First-principles data

Formula  System  Theory  Remark  Result
amorphous Al$_{2}$O$_{3}$ surface with an OH density of 7.2 nm⁻²  WCl5 adsorbed on a full inhibitor layer of acetic acid (bound by AcOH + OH* → C2H3O2* + H2O; 5.4 per nm²), less one molecule per cell,, 1.11 nm² surface unit cell  transition-state theory on optB88-vdW//r²SCAN+rVV10  not checked against measurements; one patch of a glass that a learned potential made; the reference layer relaxed to a lower form; the slab has a lower form; with estimated vibrations  Arrhenius activation energy for molecular desorption (400 °C) 1.53 eV; log10 of the molecular desorption rate constant in s⁻¹ at 250 °C 3.3; log10 of the molecular desorption rate constant in s⁻¹ at 400 °C 6.7; log10 of the molecular desorption rate constant in s⁻¹ at 550 °C 8.7
amorphous SiO2 with 4.1 OH per nm²  HfCl4 adsorbed, 1.45 nm² cell  transition-state theory on rev-vdW-DF2//r²SCAN+rVV10  not checked against measurements; one patch of a glass that a learned potential made; the slab has a lower form  Arrhenius activation energy for molecular desorption (250 °C) 0.92 eV; log10 of the molecular desorption rate constant in s⁻¹ at 150 °C 6.4; log10 of the molecular desorption rate constant in s⁻¹ at 250 °C 8.5; log10 of the molecular desorption rate constant in s⁻¹ at 350 °C 9.9; log10 of the molecular desorption rate constant in s⁻¹ at 450 °C 10.9
ligand detachment step [Al(N(CH$_{3}$)$_{2}$)(Me-amd)]_ad → [Al(N(CH$_{3}$)$_{2}$)]_ad + [Me-amd]_ad on the Al/Sc-terminated Al$_{3}$Sc(111) slab  Me-amd: N,N'-dimethylacetamidinate  harmonic transition-state theory on optB88-vdW//rev-vdW-DF2  the same calculation in rev-vdW-DF2 missed its lab check on barriers; DFT didn't follow the whole path  log10 k$_{fwd}$ (s⁻¹) at 200 °C 1.1; log10 k$_{fwd}$ (s⁻¹) at 300 °C 2.8; log10 k$_{fwd}$ (s⁻¹) at 400 °C 4.1; log10(k$_{rev}$/s⁻¹) at 300 °C, per site at unit coverages 7.6
single gas-phase pair of neutral Zr and Tc atoms  lowest-lying state found, unrestricted orbitals  scalar-relativistic PBE0  unlike r2SCAN's  net number of unpaired spins at a separation of 0.4 Å 3
amorphous oxide with a metal composition of In:Ga:Zn = 2:2:1  In atom (bonded to 5 O; 3.59 Å from the defect) at interstitial H (charge -1; as H on metal; nearest metals In at 1.8 Å, Ga at 1.9 Å, Zn at 3.3 Å, In at 3.4 Å and In at 3.4 Å)  r2SCAN  such values missed their lab check, which had only other elements; a learned potential made the glass; usually not the lowest form at this charge; includes a lasting rearrangement of the glass  indium-115 quadrupolar coupling C_Q -167 MHz; electric field gradient asymmetry parameter 0.87
P substituting for Al at the (112)[1-10] symmetric tilt grain boundary in θ-CuAl2  1.21 solute atoms per nm²  PBEsol + Landauer transport  the same calculation in r2SCAN missed its lab check on pure metals' clean boundaries; may include another fault beside the boundary; a lower structure may exist; may not be converged  RA_doped − RA_clean 0.098 fΩ m²; resistance-area product 0.614 fΩ m²; average electron reflection coefficient 38.7 %; Landauer conductance per unit area 0.6300 ×10¹⁵ S/m²
amorphous HfO$_{2}$ surface with an OH density of 6.7 nm⁻²  reaction O-H* + Ru(C6H6)(chd) → O-Ru(C6H6)(chd·H)* (Ru(C6H6)(chd) = (benzene)(1,3-cyclohexadiene)ruthenium), 1.19 nm² surface unit cell  r²SCAN+rVV10  one patch of a glass that a learned potential made  r(H–C) for the bond formed, product structure 1.09 Å; r(Ru–O) for the bond formed, product structure 2.18 Å
single H atom interacting with a perfect free-standing graphene monolayer  saddle-point configuration for penetration  RPBE-D3(0) on r²SCAN+rVV10 geometries  the spin state depends on the k-mesh  total magnetic moment 0.00 μ_B